1. ScHf₂Zr₂ in C2/m: r2SCAN average nearest-neighbor distance around Zr (CN = 12) 3.198 Å, average nearest-neighbor distance around Hf (CN = 12) 3.188 Å
2. Hf3Zr5Al4 in Cm: r2SCAN average nearest-neighbor distance around Zr (CN = 12) 3.123 Å, average nearest-neighbor distance around Hf (CN = 12) 3.115 Å